{"formula": "AlN", "case": "Al-site Zn next to a N vacancy, charge +1, spin 1/2, about Cs symmetry, nucleus: Al with 3 N at 1.82 to 1.83 Å, 3.53 Å from the atom with the most spin", "xc": "r²SCAN on HSE06 geometries", "quadrupole coupling constant CQ(²⁷Al) [MHz]": 27.0, "site spin magnetisation (Voronoi-cell integration) [electrons]": 0.107}